Calculations on Pt2Te3 (R-3m) with r2SCAN+D4 yield a bulk modulus of 61 GPa. Calculations on cubic Mg$_{3}$Cu$_{2}$ (P4$_{1}$32) with DFT-r2SCAN yield a bulk modulus of 68 GPa. With DFT-r2SCAN, we obtain for triclinic Ag$_{12}$Ge$_{6}$OS$_{12}$ (P1) a bulk modulus of 49 GPa. Calculations on tetragonal EuCo$_{2}$P$_{2}$ (I4/mmm) with DFT-r2SCAN yield a bulk modulus of 87 GPa.